Computed values

PET-OMat-S (machine-learned potential) predicts that Sr2Zr2Se3Te3 (space group #38) has an E_f of -1.27 eV per atom. PBE+D3(BJ) gives Al3GaO6 (space group #148) (R-3-type order, 29% pairs of dissimilar atoms) (remark: doubtful: it includes the strain energy of another functional's geometry) an E_f of -2.74 eV per atom. vdW-DF-cx predicts that Ta2VC3 (space group P-6) has an E_f of -0.12 eV per atom. PBE+D4 gives InGa3Se3S (space group P3m1) (remark: doubtful: it includes the strain energy of another functional's geometry) an E_f of -0.54 eV per atom. MS2 gives wurtzite SiGe an E_f of 0.06 eV per atom. PET-MAD-S 1.6 (machine-learned potential) gives Sn3S2Te (space group P-3m1) an E_f of -0.35 eV per atom. optB88-vdW predicts that HfRu3AlN3 (space group #187) has an E_f of -0.45 eV per atom. DFT (r2SCAN) predicts that RuIr2Si6 (space group #164) has an E_f of -0.43 eV per atom. PBE+U gives KFeSnO4 (space group #62) an E_f of -1.82 eV per atom. PBE+D3(BJ) gives MoReS4 (space group #187) an E_f of -0.68 eV per atom. DFT (PBEsol) predicts that TaMo (space group #65) (remark: doubtful: it includes the strain energy of another functional's geometry) has an E_f of -0.09 eV per atom. DFT (LDA) gives AuSn8Sb (space group #21) (remark: doubtful: it includes the strain energy of another functional's geometry) an E_f of 0.03 eV per atom.